Simulation summary

[ωB97M-V//PBE0-D3(BJ)] gas-phase reaction BMe2(NHtBu) → BMe2 + NHtBu (remark: not checked against measurements): bond strength as the dissociation enthalpy at T = 298 K = 542.7 kJ/mol, free energy change ΔG for the reaction at 298 K, 1 bar = 483 kJ/mol, free energy change ΔG for the reaction at 500 K, 1 bar = 441 kJ/mol, free energy change ΔG for the reaction at 700 K, 1 bar = 399 kJ/mol
[ωB97M(2)//PBE0-D3(BJ)] the gas-phase reaction TaBr2 → TaBr + Br (remark: a ground state's spin is unsure; spin-orbit coupling is treated only roughly): bond strength as the dissociation enthalpy at T = 298 K = 468.6 kJ/mol
[ωB97M(2)//PBE0-D3(BJ)] gas-phase reaction SbMe2Et → SbMe2 + Et: bond strength as the dissociation enthalpy at T = 298 K = 241.2 kJ/mol
[PBE0-D3(BJ)] gas-phase reaction HfF4(NCMe) → HfF4 + MeCN, NCMe: acetonitrile (remark: not checked against measurements): bond strength as the dissociation enthalpy at T = 298 K = 71.9 kJ/mol, reaction entropy change at 298 K, 1 bar = 129 J/(mol K)
[CCSD(T)//PBE0-D3(BJ)] the gas-phase reaction BaH2 → BaH + H (remark: not checked against measurements): bond strength as the dissociation enthalpy at T = 298 K = 236.8 kJ/mol
[PBE0-D3(BJ)] gas-phase reaction Li(iPr-fmd) → Li + iPr-fmd, iPr-fmd: N,N'-diisopropylformamidinato (remark: not checked against measurements): bond strength as the dissociation enthalpy at T = 298 K = 363.5 kJ/mol, reaction entropy change at 298 K, 1 bar = 137 J/(mol K)
[ωB97M(2)//PBE0-D3(BJ)] the gas-phase reaction SiH3(NHEt) → SiH3 + NHEt (remark: not checked against measurements): bond strength as the dissociation enthalpy at T = 298 K = 405.5 kJ/mol
[ωB97M(2)//PBE0-D3(BJ)] gas-phase reaction AlF3(C2H4) → AlF3 + C2H4 (remark: this method missed its lab check): bond strength as the dissociation enthalpy at T = 298 K = 66.4 kJ/mol
[CCSD(T)//PBE0-D3(BJ)] gas-phase reaction In(nPr)Cl2 → InCl2 + nPr (remark: not checked against measurements): bond strength as the dissociation enthalpy at T = 298 K = 254.8 kJ/mol
[PBE0-D3(BJ)] gas-phase reaction GeCl2(NH2)2 → GeCl2(NH2) + NH2 (remark: not checked against measurements): bond strength as the dissociation enthalpy at T = 298 K = 343.0 kJ/mol, reaction entropy change at 298 K, 1 bar = 169 J/(mol K)
[CCSD(T)//PBE0-D3(BJ)] the gas-phase reaction TeI2 → TeI + I (remark: spin-orbit coupling is treated only roughly): bond strength as the dissociation enthalpy at T = 298 K = 145.5 kJ/mol
[r2SCAN-D4//PBE0-D3(BJ)] gas-phase reaction BBr3(SMe2) → BBr3 + Me2S (remark: this method missed its lab check): bond strength as the dissociation enthalpy at T = 298 K = 80.5 kJ/mol